Computed values

According to PBE+D3(BJ), WPI (P$\bar{6}$m2) (at 8 GPa) has a calculated band gap of 0.0 eV. At the r²SCAN level, ThB6 (Pm-3m) (-0.8% biaxial strain in the (001) plane) shows a density of states within about 0.2 eV of the Fermi level of 0.212 states/eV per atom, an energy relative to the unstrained cell of 2.250 meV/atom and a mean in-plane stress, positive in tension of -4.676 GPa.